DFT results

Task: estimate the DFT-r2SCAN result for a (010)-oriented surface of Cd$_2$SnGeN$_4$ (space group Pmn2$_1$, orthorhombic).
Answer: ionization potential 4.8 eV

Q: What does r2SCAN+rVV10 give for a (120)-oriented surface of ordered Hg$_{0.2}$Cd$_{0.8}$Te (space group I-4, tetragonal)?
A: The ionization potential is 5.4 eV.

Task: estimate the DFT-r2SCAN result for the (010) surface of GaSi3C3N (space group Pm).
Answer: ionization potential 5.0 eV

Q: What does DFT-r2SCAN give for a (11-20)-oriented surface of grattarolaite (Fe$_3$O$_3$(PO$_4$))?
A: The ionization potential is 7.0 eV.

Q: What does DFT-r2SCAN give for a (001)-oriented surface of BaLa$_2$Ta$_2$N$_6$ (space group I4/mmm, tetragonal)?
A: The ionization potential is 1.0 eV.

Q: What does r2SCAN+rVV10 give for a (114)-oriented surface of Mg$_3$MnTe$_4$ (space group P-4m2, tetragonal)?
A: The ionization potential is 5.8 eV.

Q: What does DFT-r2SCAN give for a (111)-oriented surface of NaCaYCdF$_8$ (space group Pmmm, orthorhombic)?
A: The ionization potential is 8.6 eV.

Task: estimate the DFT-r2SCAN result for a (100)-oriented surface of perovskite strontium hafnium sulfide.
Answer: ionization potential 6.3 eV

Task: estimate the r2SCAN+rVV10 result for a (0001)-oriented surface of Bi$_2$SiS$_4$ (space group R-3m, rhombohedral).
Answer: ionization potential 5.9 eV

Task: estimate the r2SCAN+U result for a (011)-oriented surface of CrVO4-type indium orthovanadate.
Answer: ionization potential 7.9 eV

Q: What does DFT-r2SCAN give for a (0001)-oriented surface of AlGeTe$_3$ (space group P-31m, trigonal)?
A: The ionization potential is 5.6 eV.

Task: estimate the r2SCAN+U result for the (001) surface of Y7GaCr8Te8O48 (space group P-1).
Answer: ionization potential 6.2 eV

Task: estimate the r2SCAN+rVV10 result for a (112)-oriented surface of MgMnTe$_2$ (space group P-4m2, tetragonal).
Answer: ionization potential 5.8 eV

Task: estimate the DFT-r2SCAN result for a (0001)-oriented surface of Ra$_5$Ta$_4$O$_{15}$ (space group P-3m1, trigonal).
Answer: ionization potential 4.8 eV

Q: What does DFT-r2SCAN give for the (0001) surface of CsScTe2 (space group P63/mmc)?
A: The ionization potential is 1.2 eV.

Q: What does DFT-r2SCAN give for a (010)-oriented surface of Ba$_2$TaN$_3$ (space group C2/c, monoclinic)?
A: The ionization potential is 2.2 eV.

Q: What does DFT-r2SCAN give for a (100)-oriented surface of Cs$_2$BaNb$_2$O$_7$ (space group Fmm2, orthorhombic)?
A: The ionization potential is 3.3 eV.

Q: What does r2SCAN+rVV10 give for a (100)-oriented surface of AgAlSnTe$_4$ (space group I-4, tetragonal)?
A: The ionization potential is 4.9 eV.

Q: What does DFT-r2SCAN give for a (001)-oriented surface of AgHg$_2$InS$_4$ (space group I-42m, tetragonal)?
A: The ionization potential is 5.7 eV.

Q: What does DFT-r2SCAN give for a (001)-oriented surface of Ca$_3$GeO (space group Pnma, orthorhombic)?
A: The ionization potential is 1.9 eV.

Q: What does DFT-r2SCAN give for a (101)-oriented surface of BaTi(AsO$_4$)$_2$ (space group C2/m, monoclinic)?
A: The ionization potential is 7.4 eV.

Q: What does DFT-r2SCAN give for a (-111)-oriented surface of Ti$_4$SnO$_{10}$ (space group P-1, triclinic)?
A: The ionization potential is 7.9 eV.

Task: estimate the DFT-r2SCAN result for a (110)-oriented surface of Cs$_{10}$AsNS$_8$Cl$_4$ (space group Imm2, orthorhombic).
Answer: ionization potential 3.9 eV

Q: What does DFT-r2SCAN give for the (10-14) surface of rhombohedral LaAlO3 (space group R-3c)?
A: The ionization potential is 6.4 eV.